crystal & space group & method & calculated E_gap [eV] \\
\hline
ScSeCl & No. 59 & PBE & 1.44 \\